Simulation summary

Ni2In3 on a β-Ga2O3(100) substrate; r2SCAN with HSE06 band edges (remark: this method failed its lab check); electron barrier height: 0.34 eV; hole barrier height: 3.85 eV
ScSi on Si(001); r²SCAN; specific interface energy γi: 1.07 J/m²